compound  symmetry  system  functional  remark  result
Mo$_{2}$PtTi$_{3}$ (110) surface  P4/mmm, tetragonal  4.4 Å film  r2SCAN  -  DOS within ~0.2 eV of E$_{F}$ 1.415 states/eV per atom
Ag$_{3}$RuSc$_{4}$  P4/mmm, tetragonal  -  r2SCAN+SOC  -  DOS within ~0.4 eV of E$_{F}$ 0.711 states/eV per atom
Al$_{4}$Co$_{3}$ (11-20) surface  R3m, rhombohedral  4.1 Å film  PBEsol  -  total magnetic moment per atom 0.55 Bohr magnetons per atom
Cr$_{5}$MnRh$_{6}$  Cmmm, orthorhombic  -  PBEsol+DMFT  not the ground state  max. long-lived d moment (PM state) 2.385 μ_B; largest instantaneous d-shell moment m$_{inst}$ 2.985 μ_B